GGA-PBEsol gives hexagonal Ti3P2S3 [P-62m, #189] a density of states within about 0.2 eV of the Fermi energy of 0.323 states/eV per atom. r²SCAN gives orthorhombic PtNiGe2 [Pmn21, #31] (biaxial ε_∥ = -0.5%, (001) plane) a longest center-to-vertex distance in the Ge coordination polyhedron of 2.609 Å and a lattice strain Δd/d_0 of the (001) planes of 0.624 %. GGA-PBE predicts that monoclinic Ta4Ge3C [Pm, #6] has an E_form of 0.17 eV per atom. GGA-PBEsol predicts that HfMn3Fe3Ge6 [P2] (-1% uniaxial strain along [100]) has a density of states within about 0.4 eV of the Fermi energy of 0.678 states/eV per atom, a spin polarisation near the Fermi level of -25.43 %, a largest single-site spin moment (m_max) of 1.775 μB, a strain-induced change in total energy of 1.144 meV per atom and a uniaxial tensile stress (negative in compression) of -2.861 GPa.